Calculated properties

1. N in place of one Ru atom 2.1 Å below the Al/Ru-terminated RuAl(110) surface, N relaxes off the site: rev-vdW-DF2 vertical offset of N above the highest atoms of the clean substrate -0.82 angstrom, off-site displacement of N 2.33 angstrom, d_min(N–Al) 1.90 angstrom, d_min(N–Ru) 1.98 angstrom, Bader net atomic charge Q(N) -1.57 e, largest shift in a host atom's position 0.57 angstrom
2. N_Ru in Ru(10-10) (site depth 0.7 Å), N shifts off the site during geometry optimization: rev-vdW-DF2 (remark: metastable, as the impurity lies lower away from the site) vertical offset of N above the highest atoms of the clean substrate 0.44 angstrom, off-site displacement of N 1.70 angstrom, d_min(N–Ru) 1.95 angstrom, Bader net atomic charge Q(N) -0.84 e, largest shift in a host atom's position 0.27 angstrom
3. N in place of one Si atom in the top plane of the Si-terminated tetragonal MoSi2(112) surface, N relaxes off the site: rev-vdW-DF2 vertical offset of N above the highest atoms of the clean substrate -0.31 angstrom, off-site displacement of N 1.45 angstrom, d_min(N–Si) 1.84 angstrom, d_min(N–Mo) 2.04 angstrom, Bader net atomic charge Q(N) -1.77 e, largest shift in a host atom's position 0.53 angstrom
4. N in place of one Rh atom 1.2 Å below the Rh(110) surface, N relaxes off the site: rev-vdW-DF2 (remark: metastable, as a structure with a displaced host atom lies lower) vertical offset of N above the highest atoms of the clean substrate 0.34 angstrom, off-site displacement of N 1.60 angstrom, d_min(N–Rh) 1.89 angstrom, Bader net atomic charge Q(N) -0.69 e, largest shift in a host atom's position 0.62 angstrom